Computed values

At the DFT-PBE level, Al<sub>2</sub>GaMn<sub>2</sub>Si in P4mm, no. 99 shows a ρ<sub>calc</sub> of 4.995 g/cc, a nearest-neighbor distance averaged over all atoms of 2.496 angstrom, a cell parameter a of 3.818 angstrom, a unit cell dimension c of 5.968 angstrom and an average Si-site bond length (9 nearest neighbors) of 2.580 angstrom. According to PET-MAD-S 1.6 (machine-learned potential), ordered Ta<sub>0.5</sub>Nb<sub>0.5</sub>Bi in Imm2, no. 44 has a bulk modulus of 122 GPa.